Computed values

- InGaAl2O6 (space group Cm): MS2 (remark: doubtful: it includes the strain energy of another functional's geometry) enthalpy of mixing ΔH<sub>mix</sub> from the C2/m end members GaAlO<sub>3</sub> and InAlO<sub>3</sub> 56.77 meV per atom